First-principles data

crystal & space group & method & bulk elastic modulus [GPa] \\
\hline
Ti6AlC4 & Cmcm & r²SCAN & 191 \\
trigonal Al$_{2}$TiS$_{4}$ & P$\bar{3}$m1, trigonal & r2SCAN+rVV10 & 43 \\
rhombohedral RbNi$_{2}$GeO$_{3}$(AsO$_{4}$) & R$\bar{3}$, rhombohedral & r2SCAN+U+rVV10 & 98 \\
tetragonal Na$_{5}$Y$_{4}$Si$_{4}$O$_{17}$ & I$\bar{4}$, tetragonal & r²SCAN & 115 \\
BaAl2Si2O8 & P4222 & PBEsol & 44 \\
trigonal Na$_{2}$LiSi$_{2}$B$_{6}$ & P$\bar{3}$m1, trigonal & r²SCAN & 70 \\
Hf3Ni6Si8 & P4/mmm & r²SCAN & 182 \\
orthorhombic ZnCoVO$_{4}$ & Imma, orthorhombic & r2SCAN+U & 181 \\
orthorhombic Sc$_{2}$HfPt$_{3}$SnSb$_{2}$ & Cmc2$_{1}$, orthorhombic & r2SCAN+rVV10 & 116 \\
TbZnAsO & P4/nmm & r²SCAN & 84 \\
cubic Ag$_{3}$GeO$_{4}$ & P$\bar{4}$3n, cubic & r²SCAN & 103 \\
monoclinic Zr$_{5}$O$_{2}$N$_{5}$ & C2/m, monoclinic & r²SCAN & 239 \\
trigonal Zr$_{6}$Ni$_{7}$Sn$_{6}$ & P3m1, trigonal & r²SCAN & 135 \\
tetragonal K$_{3}$NaIr$_{8}$Zn$_{4}$Ge$_{8}$ & P4mm, tetragonal & r2SCAN+rVV10 & 54 \\
Ba3Sc4O9 & R-3m & r2SCAN+rVV10 & 135 \\
trigonal CuTaS$_{2}$ & P$\bar{3}$m1, trigonal & r²SCAN & 52 \\
monoclinic GdV$_{3}$O$_{6}$ & C2/m, monoclinic & r²SCAN & 143 \\
triclinic SrLa$_{8}$Zr$_{7}$N$_{16}$ & P$\bar{1}$, triclinic & r²SCAN & 175 \\
cubic TiFeCo$_{2}$ & Fm$\bar{3}$m, cubic & r²SCAN & 180 \\
Ba2SrSi4 & P42/mnm & r²SCAN & 37 \\
monoclinic V$_{4}$CoNi$_{3}$Cu$_{4}$ & P2/m, monoclinic & r²SCAN & 188 \\
Bi2In7Se12 & R-3m & r2SCAN+rVV10 & 25 \\
rhombohedral CaFeTiSb$_{2}$(PO$_{4}$)$_{6}$ & R3, rhombohedral & r2SCAN+U & 68 \\
Ba2BiGaO6 & Fm-3m & r²SCAN & 137 \\